Formula  System  Functional  Remark  ²H quadrupole coupling C_Q (eQV_zz/h) [MHz]  EFG asymmetry parameter η
In-Ga-Zn oxide (amorphous, 4:2:3 metal atomic ratio)  H atom (neighbours Zn at 1.64 Å (which has 3 O), Zn at 1.89 Å (3 O); nearest O at 2.58 and 2.69 Å) at an O vacancy holding one H (charge -1; as H on metal; the missing O was bonded to 1 In, 1 Ga and 2 Zn; nearest metals Zn at 1.6 Å, Ga at 1.7 Å, Zn at 2.0 Å, In at 2.6 Å and Zn at 3.2 Å)  LAK on r2SCAN geometries  such values missed their lab check, which had only other elements; a learned potential made the glass; it may ionize in a larger cell; metals trap two of the electrons, and in HSE06 such forms are almost never as stable as charge +1  0.053  0.32
amorphous In-Zn oxide (In:Zn = 5:1)  H atom (neighbours In at 1.75 Å (which has 4 O), In at 2.21 Å (4 O); nearest O at 2.79 and 2.85 Å) at an O vacancy holding one H (charge -1; as H on metal; the missing O was bonded to 4 In; nearest metals In at 1.9 Å, In at 2.0 Å, In at 2.3 Å, In at 2.9 Å and Zn at 3.7 Å)  DFT-r2SCAN  such values missed their lab check, which had only other elements; a learned potential made the glass; it may ionize in a larger cell; metals trap two of the electrons, and in HSE06 such forms are almost never as stable as charge +1  0.053  0.29
glassy Ga$_{2}$O$_{3}$  H atom (neighbours Ga at 1.54 Å (which has 3 O); nearest O at 2.45 and 2.63 Å) at an O vacancy holding one H (charge -1; as H on metal; the missing O was bonded to 3 Ga; nearest metals Ga at 1.7 Å, Ga at 1.9 Å, Ga at 2.1 Å, Ga at 3.1 Å and Ga at 3.3 Å)  DFT-r2SCAN  such values missed their lab check, which had only other elements; a learned potential made the glass; metals trap two of the electrons; includes a lasting rearrangement of the glass  0.082  0.10
In-Ga-O in the amorphous phase (In:Ga at. ratio 3:1)  H atom (neighbours In at 1.74 Å (which has 5 O), In at 2.09 Å (5 O); nearest O at 2.40 and 2.43 Å) at interstitial H (charge -1; as H on metal; nearest metals In at 1.7 Å, In at 2.1 Å, In at 2.9 Å, Ga at 3.0 Å and In at 3.6 Å)  LAK on r2SCAN geometries  such values missed their lab check, which had only other elements; a learned potential made the glass; usually not the lowest form at this charge; includes a lasting rearrangement of the glass  0.075  0.13
In-Ga-Zn oxide (amorphous, 2:3:1 metal atomic ratio)  H atom (of a hydroxyl; nearest O at 1.004 and 1.68 Å; its O has Zn at 1.94 Å (which has 5 O), In at 2.05 Å (6 O), In at 2.52 Å (6 O)) at interstitial H (charge -1; as a hydroxyl; nearest metals Ga at 2.3 Å, Zn at 2.5 Å, In at 2.6 Å, Ga at 3.1 Å and In at 3.1 Å)  DFT-r2SCAN  such values missed their lab check, which had only other elements; a learned potential made the glass; metals trap two of the electrons, and in HSE06 such forms are almost never as stable as charge +1; includes a lasting rearrangement of the glass  0.180  0.05
In-Ga-Zn oxide (amorphous, 2:1:2 metal atomic ratio)  H atom (neighbours Zn at 1.64 Å (which has 3 O), In at 2.10 Å (4 O), In at 2.28 Å (5 O); nearest O at 2.71 and 2.74 Å) at an O vacancy holding two H (charge 0; as two H on metals; the missing O was bonded to 3 In and 1 Zn; nearest metals In at 2.0 Å, Zn at 2.1 Å, In at 2.2 Å, In at 2.3 Å and Zn at 3.6 Å)  LAK on r2SCAN geometries  such values missed their lab check, which had only other elements; a learned potential made the glass  0.061  0.33
amorphous In-Zn oxide (In:Zn = 2:1)  H atom (neighbours In at 1.80 Å (which has 5 O), In at 1.92 Å (5 O); nearest O at 2.56 and 2.63 Å) at interstitial H (charge -1; as H on metal; nearest metals In at 1.8 Å, In at 1.9 Å, Zn at 2.9 Å, In at 3.0 Å and In at 3.2 Å)  DFT-r2SCAN  such values missed their lab check, which had only other elements; a learned potential made the glass; usually not the lowest form at this charge  0.072  0.11
amorphous In-Ga-Zn oxide (In:Ga:Zn = 3:1:1)  H atom (neighbours In at 1.80 Å (which has 5 O), In at 2.18 Å (5 O); nearest O at 2.56 and 2.65 Å) at interstitial H (charge -1; as H on metal; nearest metals In at 1.8 Å, In at 2.2 Å, In at 2.8 Å, Ga at 3.6 Å and In at 3.6 Å)  DFT-r2SCAN  such values missed their lab check, which had only other elements; a learned potential made the glass; the structure isn't a minimum in HSE06; usually not the lowest form at this charge; includes a lasting rearrangement of the glass  0.046  0.60
In-Ga-O in the amorphous phase (In:Ga at. ratio 1:5)  H atom (neighbours Ga at 1.58 Å (which has 4 O), Ga at 2.15 Å (5 O); nearest O at 2.55 and 2.69 Å) at an O vacancy holding one H (charge +1; as H on metal; the missing O was bonded to 3 Ga; nearest metals Ga at 2.0 Å, Ga at 2.1 Å, Ga at 2.2 Å, In at 3.5 Å and In at 3.7 Å)  LAK on r2SCAN geometries  such values missed their lab check, which had only other elements; a learned potential made the glass  0.086  0.07
In-Ga-Zn oxide (amorphous, 1:2:1 metal atomic ratio)  H atom (neighbours Ga at 1.65 Å (which has 4 O), Zn at 1.79 Å (4 O); nearest O at 2.35 and 2.36 Å) at an O vacancy with one H 3.3 Å away (charge -1; as H on metal; the missing O was bonded to 2 Ga and 1 Zn; the metals nearest to the vacant site are In at 1.5 Å, Ga at 1.8 Å, Zn at 2.1 Å, In at 3.2 Å and Ga at 3.3 Å)  HSE06 on r2SCAN geometries  such values missed their lab check, which had only other elements; a learned potential made the glass; metals trap two of the electrons, and in HSE06 such forms are almost never as stable as charge +1  0.069  0.21
In-Ga-Zn oxide (amorphous, 1:4:1 metal atomic ratio)  H atom (neighbours Zn at 1.72 Å (which has 4 O), Ga at 1.78 Å (4 O); nearest O at 2.57 and 2.66 Å) at an O vacancy holding two H (charge +2; as one H on metal and a hydroxyl; the missing O was bonded to 1 In, 1 Ga and 1 Zn; nearest metals Ga at 2.1 Å, Zn at 2.2 Å, In at 2.7 Å, Ga at 2.8 Å and Zn at 3.1 Å)  LAK on r2SCAN geometries  such values missed their lab check, which had only other elements; a learned potential made the glass  0.055  0.31
In-Ga-O in the amorphous phase (In:Ga at. ratio 1:2)  H atom (of a hydroxyl; nearest O at 0.984 and 1.83 Å; its O has Ga at 1.89 Å (which has 5 O), Ga at 1.94 Å (4 O)) at an O vacancy holding two H (charge +2; as one H on metal and a hydroxyl; the missing O was bonded to 3 Ga; nearest metals Ga at 2.0 Å, Ga at 2.1 Å, Ga at 2.3 Å, Ga at 2.8 Å and Ga at 3.1 Å)  DFT-r2SCAN  such values missed their lab check, which had only other elements; a learned potential made the glass  0.235  0.10
In-Ga-Zn oxide (amorphous, 3:2:1 metal atomic ratio)  H atom (neighbours Ga at 1.53 Å (which has 3 O); nearest O at 2.54 and 2.67 Å) at an O vacancy with two H 2.1 and 4.1 Å away (charge +2; as one H on metal and a hydroxyl; the missing O was bonded to 1 In and 2 Ga; the metals nearest to the vacant site are Ga at 2.4 Å, In at 2.5 Å, Ga at 2.6 Å, In at 3.2 Å and In at 3.3 Å)  DFT-r2SCAN  such values missed their lab check, which had only other elements; a learned potential made the glass  0.090  0.02
In-Zn-O in the amorphous phase (In:Zn at. ratio 1:3)  H atom (of a hydroxyl; nearest O at 1.001 and 1.65 Å; its O has Zn at 1.94 Å (which has 4 O), In at 2.07 Å (6 O)) at interstitial H (charge +1; as a hydroxyl; nearest metals Zn at 2.4 Å, Zn at 2.5 Å, In at 2.6 Å, In at 2.9 Å and Zn at 2.9 Å)  LAK on r2SCAN geometries  such values missed their lab check, which had only other elements; a learned potential made the glass; includes a lasting rearrangement of the glass  0.186  0.08
Ga-Zn-O in the amorphous phase (Ga:Zn at. ratio 2:1)  H atom (neighbours Ga at 1.58 Å (which has 3 O), Zn at 2.10 Å (4 O); nearest O at 2.49 and 2.60 Å) at interstitial H (charge -1; as H on metal; nearest metals Ga at 1.6 Å, Zn at 2.1 Å, Zn at 2.8 Å, Ga at 2.9 Å and Zn at 3.5 Å)  LAK on r2SCAN geometries  such values missed their lab check, which had only other elements; a learned potential made the glass; usually not the lowest form at this charge; includes a lasting rearrangement of the glass  0.071  0.15
In-Ga-O in the amorphous phase (In:Ga at. ratio 1:1)  H atom (neighbours Ga at 1.56 Å (which has 3 O), Ga at 2.08 Å (4 O); nearest O at 2.39 and 2.51 Å) at an O vacancy with one H 3.0 Å away (charge +1; as H on metal; the missing O was bonded to 2 In and 2 Ga; the metals nearest to the vacant site are In at 2.2 Å, Ga at 2.4 Å, Ga at 2.4 Å, In at 2.8 Å and Ga at 3.4 Å)  LAK on r2SCAN geometries  such values missed their lab check, which had only other elements; a learned potential made the glass  0.080  0.20
In-Ga-Zn oxide (amorphous, 5:1:6 metal atomic ratio)  H atom (neighbours In at 1.83 Å (which has 5 O); nearest O at 2.46 and 2.52 Å) at interstitial H (charge -1; as H on metal; nearest metals In at 1.8 Å, Ga at 2.2 Å, Zn at 2.6 Å, Zn at 2.7 Å and Ga at 2.9 Å)  DFT-r2SCAN  such values missed their lab check, which had only other elements; a learned potential made the glass; usually not the lowest form at this charge  0.038  0.24
amorphous In-Ga-Zn oxide (In:Ga:Zn = 10:1:1)  H atom (neighbours In at 1.87 Å (which has 5 O), In at 2.20 Å (5 O); nearest O at 2.52 and 2.65 Å) at interstitial H (charge -1; as H on metal; nearest metals In at 1.9 Å, In at 2.2 Å, Ga at 2.9 Å, Zn at 2.9 Å and In at 3.1 Å)  HSE06 on r2SCAN geometries  such values missed their lab check, which had only other elements; a learned potential made the glass; usually not the lowest form at this charge  0.031  0.78